Simulation summary

InGa₃P₂As₂ [Pmm2], neutral hydrogen interstitial (Hᵢ), 32-atom supercell, elemental reference states by DFT (PBEsol) -> defect formation enthalpy ΔHf 1.58 eV
Cs₃KAu₂P₂ [Pm] by HSE06 hybrid DFT -> computed largest energy gap near the Fermi level 1.363 eV, computed HOMO-LUMO gap 1.363 eV
(100) Fe₂PdNi₂ surface [P4/mbm], thickness t = 6.7 Å by DFT (PBEsol) -> computed band gap 0.00 eV
Co6Hf2ZrSi6 [Fmmm], Bi substituting for Si (site 2 of 2), 1 in 18 by r2SCAN+rVV10 -> mean density of states in a window of roughly ±0.4 eV centred on EF 0.513 states/eV per atom